Computed values

Calculations on Cu₂B₂STe₃ [C2] with PBEsol (remark: doubtful) yield an ε(0) of 12.
With PET-MAD-S 1.6 (machine-learned potential), we obtain for NiAs-type aluminium arsenide [P6₃/mmc] (ε_biax = -1.2% in the (0001) plane) a lowest optical phonon frequency at Γ (imaginary shown as negative) of 157.0 cm⁻¹.